{"compound": "(001) intermetallic ZrVZn surface", "space_group": "I4/mmm", "method": "RPBE", "H adsorption energy (RPBE) [eV]": -0.52, "E_ads of OH (RPBE) [eV]": -1.517, "E_ads(H) − E_ads(OH) (RPBE) [eV]": 1.00}
{"compound": "BaWTeO5F2", "space_group": "P21/c", "method": "r2SCAN", "theoretical minimum direct band gap [eV]": 3.68}
{"compound": "Tm5Ir4Si10", "space_group": "P4/mbm", "system": "(110) surface", "method": "BEEF-vdW, on RPBE's structures", "BEEF-vdW hydrogen adsorption energy E_ads [eV]": -0.49, "adsorption energy ΔE_ads of CO calculated with the BEEF-vdW functional [eV]": -1.61, "BEEF-vdW adsorption energy of H relative to that of CO [eV]": 1.12}
{"compound": "CdZn2Te2Se", "space_group": "Cc", "method": "HSE06+D3", "theoretical minimum direct band gap [eV]": 1.97, "theoretical energy gap including spin-orbit interaction [eV]": 1.75, "D_calc [g/cc]": 5.84, "E_compound − E_competing phases [meV/atom]": 25}
{"compound": "strontium hafnium tin oxide (Sr24Hf5SnO36)", "space_group": "P-3", "method": "r2SCAN", "D_calc [g/cc]": 5.94, "E_compound − E_competing phases [meV/atom]": 60, "cohesive energy Ec [eV per atom]": 5.87}
{"compound": "bismuth tantalum tungsten oxide (Bi3Ta12WO36)", "space_group": "P1", "method": "HSE06", "theoretical band gap [eV]": 2.09}
{"compound": "potassium strontium vanadate", "space_group": "P212121", "method": "r2SCAN", "D_calc [g/cc]": 3.72, "E_compound − E_competing phases [meV/atom]": -44, "cohesive energy Ec [eV per atom]": 5.55}
{"compound": "Rb2Zn3GeAs4", "space_group": "C222", "method": "r2SCAN", "magnetic moment per atom [μB per atom]": 0.00}
{"compound": "intermetallic Sr2Pt2In", "space_group": "C2/c", "method": "r2SCAN+rVV10", "shear modulus [GPa]": 31, "modulus of elasticity in tension [GPa]": 80}
{"compound": "potassium cerium oxide (K2CeO3)", "space_group": "C2/m", "method": "DD-r2SCANH with spin-orbit coupling", "theoretical band gap [eV]": 5.37}
{"compound": "titanium rhodium boride (Ti2Rh6B)", "space_group": "Fm-3m", "system": "(111) surface", "method": "r2SCAN", "vacuum work function [eV]": 5.20}
{"compound": "K2PdS2", "space_group": "Immm", "method": "HSE06", "theoretical band gap [eV]": 2.26}
{"compound": "bismuth scandium oxide (BiScO4)", "space_group": "I41md", "method": "r2SCAN+rVV10", "D_calc [g/cc]": 6.84, "E_compound − E_competing phases [meV/atom]": 41, "cohesive energy Ec [eV per atom]": 5.18}
{"compound": "spinel magnesium thioaluminate", "method": "r2SCAN", "heat of formation [eV per atom]": -1.38}
{"compound": "(100) Ag2SnTeS2 surface", "space_group": "Cmc21", "method": "r2SCAN+rVV10", "depth of the conduction band minimum below the vacuum level in semilocal DFT [eV]": 4.65, "semilocal ionisation potential IP = E_vac − EV [eV]": 5.28}
{"compound": "yttrium gold silicide (Y3Au4Si4)", "space_group": "Immm", "method": "r2SCAN", "D_calc [g/cc]": 8.96, "E_compound − E_competing phases [meV/atom]": -18, "cohesive energy Ec [eV per atom]": 4.85, "density of states at the Fermi level [per eV per atom]": 0.31}
{"compound": "copper magnesium aluminum selenide (CuMg2AlSe4)", "space_group": "Pmn21", "method": "r2SCAN+rVV10", "bulk elastic modulus [GPa]": 60}
{"compound": "intermetallic Gd3Pd6Ga2", "space_group": "Im-3m", "method": "r2SCAN", "D_calc [g/cc]": 9.80, "E_compound − E_competing phases [meV/atom]": 45, "cohesive energy Ec [eV per atom]": 4.69, "density of states at the Fermi level [per eV per atom]": 0.36}
{"compound": "scandium nickel telluride (Sc7Ni2Te2)", "space_group": "Imm2", "system": "(001) surface", "method": "r2SCAN", "surface formation energy [J m⁻²]": 1.00}
{"compound": "(001) intermetallic NbAuAl2 surface", "space_group": "P4/mmm", "method": "r2SCAN", "vacuum work function [eV]": 4.98}
{"compound": "Mn2Pt5Zn", "space_group": "Pbam", "method": "r2SCAN", "theoretical band gap [eV]": 0.00}
{"compound": "thallium terbium telluride (TlTb5Te4)", "space_group": "I4/m", "system": "Ni(i)", "method": "r2SCAN+rVV10", "remark": "4f moments left out", "binding energy (BE) of one additional Ni atom [eV]": -0.34, "partial atomic volume of a single added Ni atom [Å³]": 6.8, "total magnetic moment of the cell with one extra Ni atom relative to the pristine cell [Bohr magnetons]": 0.00}
{"compound": "copper cadmium aluminum telluride (CuCd2AlTe4)", "space_group": "I-42m", "method": "HSE06", "theoretical minimum direct band gap [eV]": 1.83}
{"compound": "(112) intermetallic LaNiIn4 surface", "space_group": "Cmcm", "method": "RPBE", "DFT-RPBE adsorption energy Ead of molecularly adsorbed N2 [eV]": -0.43}